DFT results

With HSE06 on r²SCAN geometries, we obtain for Ni_i at the Ga-terminated core of the 30° Shockley partial in GaAs (gallium arsenide) in F-43m, cubic (Burgers vector 1/6⟨112⟩, line along ⟨110⟩, glide plane (111), core structure: glide set, with its core atoms paired along the line, one defect per 16.0 Å of line) (remark: not checked against measurements) a thermodynamically stable defect charge state at the core, midgap Fermi level of 0.00 e, a stable q (bulk site, E_F − E_V = E_g/2) of 0.00 e, a (+1/0) transition level above the bulk valence band maximum for the defect at the dislocation core of 0.67 eV and a charge transition level ε(+1/0) in the bulk, relative to the VBM of 0.60 eV.
With HSE06 on r²SCAN geometries, we obtain for Si-site Ge impurity at the 30-degree Shockley partial dislocation in Si in Fd-3m, cubic (Burgers vector 1/6⟨112⟩, line along ⟨110⟩, glide plane (111), core structure: glide set, with its core atoms paired along the line, one defect per 15.4 Å of line) (remark: not checked against measurements) a thermodynamically stable defect charge state at the core, midgap Fermi level of 0.00 e and a stable q (bulk site, E_F − E_V = E_g/2) of 0.00 e.
With HSE06 on r²SCAN geometries, we obtain for an extra In atom in OSG (SiCOH) with a methyl group on every Si (Fermi energy at midgap) (remark: not checked against measurements; the glass is a bond-switching model) a most stable charge state of 1 e.
With PBEsol on r²SCAN geometries, we obtain for an extra Pb atom in fluorosilicate glass (SiOF) with 7% F (Fermi energy at midgap) (remark: not checked against measurements; the glass is a bond-switching model) a most stable charge state of 1 e.